Compound	System	Method	Voronoi atomic spin population ρ [electrons]
3C-silicon carbide	tungsten dopant on a silicon site ($\mathrm{W_{Si}}$), 3C polytype, charge 0, spin 1, about Td symmetry, nucleus: W with 4 C at 2.03 Å, part of the defect and with the most spin	DD-PBE0 on HSE06 geometries	1.376